{"compound": "2×1 reconstruction of the clean Ge(001) surface", "system": "reaction Ga (adatom) + Ge (top layer) → Ga (top layer) + Ge (adatom) (incorporation of an adatom), 2.56 nm² surface cell", "method": "r²SCAN+rVV10", "remark": "not checked against measurements", "ΔE_inc (negative if favourable) [eV]": 0.03}
{"compound": "amorphous In-Ga-Zn-O (In:Ga:Zn = 3:1:2)", "system": "O atom (bonded to 2 In, 1 Ga and 1 Zn; to 1 In, 1 Ga and 2 Zn without the defect; 2.93 Å from the defect) at an O vacancy (charge 0; the missing O was bonded to 2 In and 1 Ga; nearest metals In at 1.5 Å, In at 1.6 Å, Ga at 2.9 Å, Ga at 3.1 Å and In at 3.4 Å)", "method": "LAK on r²SCAN geometries", "remark": "such values missed their lab check; a learned potential made the glass; it may ionize in a larger cell; includes a lasting rearrangement of the glass", "¹⁷O QCC (C_Q) [MHz]": -2.06}
{"compound": "M-phase (P21/c) Hf₀.₅Zr₀.₅O₂ (1̄11) film with 5 layers of metal ions and vacuum on both sides", "system": "hafnium and zirconium occupying alternate planes, 5 H₂O added to each face of the 44 Å² cell", "method": "r²SCAN+rVV10", "remark": "not checked against measurements; some molecules are loosely bound and turn easily; sensitive to the arrangement of H", "average metal–oxygen bond distance for O bonded to 3 cations on the side with the lower vacuum level [angstrom]": 2.12, "avg. O Bader charge (bound to 3 cations, lower-E_vac face) [e]": -1.31, "average metal–oxygen bond distance for O bonded to 4 cations on the side with the lower vacuum level [angstrom]": 2.18, "avg. O Bader charge (bound to 4 cations, lower-E_vac face) [e]": -1.35, "average bond length of OH bonded to 1 cation on the surface with the lower vacuum level [angstrom]": 2.20, "⟨q_Bader⟩ for OH coordinated by 1 cation on the lower-E_vac surface [e]": -0.70}
{"compound": "dissociation of adsorbed CH₃C(O)O into adsorbed CH₃CO and O on Ir(111)", "method": "rev-vdW-DF2", "breaking C-O bond distance at the TS [angstrom]": 1.69, "ν‡ (magnitude of the imaginary frequency, fixed slab) [cm-1]": 377, "net Bader charge of the adsorbate at the transition state [e]": -0.79, "ΔE_ZPE‡ for the forward reaction [eV]": -0.08}
{"compound": "fluorinated m-HfO₂(1̄11), F areal density 18.3 × 10¹⁴ cm⁻²", "system": "ligand transfer F* + SiCl4 → Cl* + SiFCl3, which hands Cl to a top Hf atom (originally bonded to 5 F and 3 O; already with 2 Cl in place of as many F; already 2.8 Å from its original site), 1.31 nm² surface cell", "method": "rev-vdW-DF2//r²SCAN+rVV10", "remark": "not checked against measurements; other bonds change too; the starting surface has a lower form; the surface is metastable, as it has a lower form", "E_rxn, isolated reactants to isolated products [eV]": -0.05, "energy change on desorption of the gaseous product [eV]": 0.71}
{"compound": "methyl-functionalized amorphous SiO₂ (model of SiOCH) with 2.8 Si-CH₃/nm² and 1.4 OH/nm²", "system": "reaction [C4H12NSi]* + Ru(cymene)(chd) → [C4H12NSi]Ru(cymene)* + chd (Ru(cymene)(chd) = (1,3-cyclohexadiene)(p-cymene)ruthenium) at a full inhibitor layer of bis(dimethylamino)dimethylsilane (bound by SiMe2(NMe2)2 + H* → SiC4H12N* + C2H7N; 0.7 per nm²), surface cell area 1.45 nm², p = 10 Pa", "method": "transition-state theory on ωB97M-V//r²SCAN+rVV10", "remark": "not checked against measurements; from a constrained structure, not a true saddle; one patch of a glass that a learned potential made; the products lie above the transition state; the slab may have a lower form; the top may be a constrained point on the way into the layer; with estimated vibrations", "log10 of the surface reaction rate constant relative to the adsorbed state, k in s⁻¹, T = 250 °C": -11.7}
{"compound": "amorphous Si3N4 with 4.3 NH2 and 4.3 NH per nm²", "system": "Mo(CO)6 adsorbed on a full inhibitor layer of benzenethiol (bound by PhSH + NH2* → C6H5S* + NH3; 3.4 per nm²), less one molecule per cell,, 1.16 nm² cell", "method": "ωB97M-V//r²SCAN+rVV10", "remark": "not checked against measurements; one patch of a glass that a learned potential made; the slab has a lower form", "molecular ΔE_ads (negative for binding) [eV]": -0.52}
{"compound": "bare Ru(0001)", "system": "ordered monolayer of the carboxylic acid C13H23F3O2 (R-COOH → RCOO* + ½ H2, R = 12,12,12-trifluorododecyl), 3.17 molecules per nm², 1 per cell", "method": "r²SCAN+rVV10 on rev-vdW-DF2 geometries", "remark": "this kind of calculation missed its lab check; such changes were mostly too negative", "work function shift ΔΦ on coating [eV]": -0.21}
{"compound": "hafnon (hafnium silicate)", "system": "Bi_Hf defect", "method": "DD-RSH-CAM", "remark": "a charge may not be stable; this method missed its lab check on levels", "photoluminescence linewidth at 300 K for recombination of a conduction-band electron with the defect in charge state 0 [eV]": 0.79}
{"compound": "LuNi2Si2", "space_group": "I4/mmm", "system": "r2SCAN structure", "method": "HSE06", "ρλ along the a axis at constant λ [×10⁻¹⁶ Ω m²]": 11.9, "resistivity–mean free path product for transport along c, constant-λ approximation [×10⁻¹⁶ Ω m²]": 7.09, "ρ×λ figure of merit (constant mean free path, from the isotropic average of the conductivity tensor) [×10⁻¹⁶ Ω m²]": 9.69}
{"compound": "gas-phase dissociative electron attachment e⁻ + InH(OEt) → In(OEt) + H⁻", "method": "PBE0-D3(BJ)//ωB97X-D3(BJ)", "remark": "not checked against measurements", "thermochemical threshold at 0 K [eV]": 0.30}
{"compound": "pristine Cu(111)", "system": "tetrakis(dimethylamido)molybdenum adsorbed, surface cell area 0.88 nm², p = 10 Pa", "method": "transition-state theory on rev-vdW-DF2//r²SCAN+rVV10", "remark": "this method missed its lab check on desorption; crowded by its periodic images", "base-10 logarithm of the equilibrium fractional coverage of the intact adsorbate at 250 °C, without reactions": -6.7}
{"compound": "an N vacancy near the interface of Si3N4 on Si(111)", "system": "4.2 Å into the amorphous Si3N4 from interface 2, at a site bonded to 3 Si, Fermi level at the VBM of Si, against N2 molecules", "method": "HISS", "remark": "one site in one model; includes a wider rearrangement of the stack; not converged with the cell's size; not checked against measurements", "defect formation energy in charge state 0 [eV]": 2.93, "defect formation energy in charge state -1 [eV]": 5.00}
{"compound": "the reaction Ta(CO)3* → Ta(CO)2* + CO* on Al-terminated Al3Ta(110)", "method": "harmonic transition-state theory on rev-vdW-DF2", "remark": "this method missed its lab check on barriers", "log10 k_fwd (s⁻¹) at 200 °C": -2.8, "log10 k_fwd (s⁻¹) at 300 °C": -0.1, "log10 k_fwd (s⁻¹) at 400 °C": 1.8, "log10(k_rev/s⁻¹) at 300 °C, per site at unit coverages": 7.2}
{"compound": "amorphous Al₂O₃ with 7.2 OH per 100 Å² of surface", "system": "reaction MoCl5 → MoCl4* + Cl* at a full inhibitor layer of ethanol (bound by EtOH + OH* → C2H5O* + H2O; 5.4 per nm²), less one molecule per cell,, surface cell area 1.11 nm², p = 10 Pa", "method": "transition-state theory on HSE06-D3(BJ)//r²SCAN+rVV10", "remark": "not checked against measurements; a surface atom is drawn up, over an unknown barrier; from a constrained structure, not a true saddle; one patch of a glass that a learned potential made; the product can fall back, so it assumes a further step that takes 1 s; the slab has a lower form; the true top may be higher; with estimated vibrations", "log10 of the net rate per site in s⁻¹ at 250 °C, for this reaction in the absence of competing ones": -14.4, "log10 of the net rate per site in s⁻¹ at 400 °C, for this reaction in the absence of competing ones": -13.8, "log10 of the net rate per site in s⁻¹ at 550 °C, for this reaction in the absence of competing ones": -13.8}
{"compound": "Ruddlesden-Popper-type Ca₂TiO₄", "system": "(001) film at 0% biaxial strain, space group Pbca, the ideal Ruddlesden-Popper cell's axes a ≤ b, single domain at 0 K and fixed strain", "method": "LDA", "remark": "the same calculation in r2SCAN+rVV10 missed its lab check", "mean static dielectric constant ε0": 48.1, "static dielectric constant perpendicular to the film": 17.5, "static dielectric constant ε0 in the a direction": 63.3, "static relative permittivity along the b axis": 63.3, "zero-frequency relative permittivity for E ∥ c": 17.5}
{"compound": "aqueous conversion of [Ag(C3H4N2)(H2O)3]⁺ (roughly tetrahedral, singlet, ligand bound by 1 ring N, protonated at ring N) to [Ag(C3H4N2)(H2O)]⁺ (linear, singlet, ligand bound by 1 ring N, protonated at ring N)", "system": "balanced by liquid water; ligand, in any protonation state: pyrazole", "method": "ωB97M-V/SMD//B3LYP-D4 with no outer waters", "remark": "not checked against measurements", "standard free energy change ΔG° at 25 °C [kJ mol⁻¹]": -12.6}
{"compound": "gaseous RuH(PF3)", "system": "name: hydrido(trifluorophosphine)ruthenium", "method": "r²SCAN-D4//ωB97X-D3(BJ)", "remark": "not checked against measurements", "vertical IP [eV]": 8.11, "adiabatic IE [eV]": 7.85, "vertical electron affinity (VEA) [eV]": 0.95}
{"compound": "gaseous Cu(hfac)(PEt3)", "system": "hfac: hexafluoroacetylacetonato", "method": "PBE0-D3(BJ)", "smallest Cu-O interatomic distance, central atom to ligand [angstrom]": 1.966, "max. Cu-O bond length (central atom to ligand) [angstrom]": 2.006, "d(Cu-P), centre to ligand [angstrom]": 2.136, "q_IAO of the central Cu [e]": 0.60, "Bader charge of the central Cu atom [e]": 0.53}
{"compound": "pre-reaction complex of the gas-phase reaction HfI₄ + SiH₃OH → Hf(OSiH₃)I₃ + HI", "system": "singlet; second reactant: a molecular model of a lone silanol, in its smallest model; surface modeled: silica", "method": "PW6B95-D3(BJ)//ωB97X-D3(BJ)", "remark": "not checked against measurements", "H_rel (298 K, separated reactants as zero) [kJ mol⁻¹]": -62.1}
{"compound": "amorphous Ga-Zn oxide (Ga:Zn = 1:5)", "system": "Zn atom (neighbours O at 1.93, 1.98, 2.02 and 2.07 Å; nearest metal Zn at 2.77 Å; 5.26 Å from the defect) at an O vacancy (charge +1; the missing O was bonded to 4 Zn; nearest metals Zn at 1.7 Å, Zn at 1.9 Å, Zn at 2.1 Å, Zn at 2.5 Å and Zn at 3.4 Å)", "method": "LAK on r²SCAN geometries", "remark": "a learned potential made the glass; this form is never the stable one in HSE06", "l = 0 component of the spin population in the atom's PAW augmentation sphere [electrons]": 0.001, "p contribution to the atom's net spin in its projector augmented-wave (PAW) sphere [electrons]": 0.002, "local d spin magnetization in the PAW sphere [electrons]": 0.001}
{"compound": "the reaction SiFN(CH3)2* → N(CH3)2* + SiF* on Si-terminated C49-TiSi2(021) (axes a < c < b)", "method": "harmonic transition-state theory on r²SCAN+rVV10//rev-vdW-DF2", "remark": "the same calculation in rev-vdW-DF2 missed its lab check on barriers", "log10 k_fwd (s⁻¹) at 200 °C": 10.6, "log10 k_fwd (s⁻¹) at 300 °C": 11.1, "log10 k_fwd (s⁻¹) at 400 °C": 11.5, "log10(k_rev/s⁻¹) at 300 °C, per site at unit coverages": 7.3}
{"compound": "InGaZnO₄ in the amorphous phase", "system": "O atom (of a hydroxyl; neighbours Zn at 2.00 Å (which has 4 O), In at 2.17 Å (5 O); H at 0.970 Å; 0.97 Å from the defect) at interstitial H (charge +1; as a hydroxyl; nearest metals Zn at 2.4 Å, Ga at 2.5 Å, In at 2.8 Å, In at 2.9 Å and Zn at 2.9 Å)", "method": "r²SCAN with half a core hole", "remark": "such values missed their lab check; a learned potential made the glass; includes a lasting rearrangement of the glass", "O K-edge absorption onset shift relative to the same atom without the defect [eV]": 1.24, "O K-edge absorption centroid shift relative to the same atom without the defect [eV]": 0.74}
{"compound": "vapor-phase conversion of TiF₄ to Ti(N(CH₃)₂)F₃ by protonolysis with HN(CH₃)₂ (byproduct HF)", "method": "transition-state theory with Eckart tunneling on ωB97M-V//ωB97X-D3(BJ)", "remark": "this method missed its lab check on rates", "log10 P_rxn (per collision, T = 100 °C, high-pressure limit)": -13.3, "log10 P_rxn (per collision, T = 200 °C, high-pressure limit)": -11.5, "log10 P_rxn (per collision, T = 300 °C, high-pressure limit)": -10.2, "log10 P_rxn (per collision, T = 400 °C, high-pressure limit)": -9.4}